Simulation summary

tetragonal MoGeSi (P4/mmm, #123) by DFT (r2SCAN) => magnetization M 0.00 μ_B/atom
trigonal TiGeBAsO₈ (P3₁, #144) by hybrid DFT (HSE06) => magnetization M 0.00 μ_B/atom
monoclinic BaIrAs₂ (C2/m, #12) by DFT (r2SCAN) => magnetization M 0.00 μ_B/atom
triclinic Rb₆Fe₆SnSi₁₇O₄₈ (P1, #1) by r²SCAN+U => magnetization M 0.00 μ_B/atom
Sr2FeScO5 (Ima2) by r²SCAN+U => magnetization M 0.00 μ_B/atom
B20 ruthenium monosilicide by r²SCANh => magnetization M 0.00 μ_B/atom
tetragonal Pb₈PtO₈ (P4̄m2, #115) by r²SCAN+rVV10 => magnetization M 0.00 μ_B/atom
cubic LiHf₂S₄ (Fd3̄m, #227) by r²SCAN+rVV10 => magnetization M 0.00 μ_B/atom
monoclinic RbAgPtS₃ (P2₁/m, #11) by DFT (r2SCAN) => magnetization M 0.00 μ_B/atom
LaThGeSi3 (Imm2) by hybrid DFT (HSE06) => magnetization M 0.00 μ_B/atom
ScRu2Si2 (I4/mmm) by r²SCAN+rVV10 => magnetization M 0.00 μ_B/atom
tsumgallite (gallium oxyhydroxide) by HSE06+D3 => magnetization M 0.00 μ_B/atom